We ran r²SCAN on an O atom (bonded to 2 In and 1 Zn; 3.45 Å from the defect) at an O vacancy holding one H (charge -1; as H on metal; the missing O was bonded to 1 In, 1 Ga and 1 Zn; nearest metals In at 1.5 Å, Ga at 1.7 Å, Zn at 1.9 Å, Zn at 3.4 Å and Zn at 3.4 Å) in amorphous InGaZnO4 of low density (5.24 g/cm³) (remark: such values missed their lab check; a learned potential made the glass; metals trap two of the electrons, and in HSE06 such forms are almost never as stable as charge +1; the sign means little, as η is near 1) and found that its C_Q(¹⁷O) is 5.27 MHz and its ηQ is 0.93.